Computed values

Sr2CdF6 (Cmce) by DFT-PBEsol -> mean electron effective mass 0.62 m_e
Ag7Zr6F31 (R-3), +1% axial strain along [11-20] at fixed cross-section by r²SCAN+rVV10+SOC -> mean electron effective mass 0.72 m_e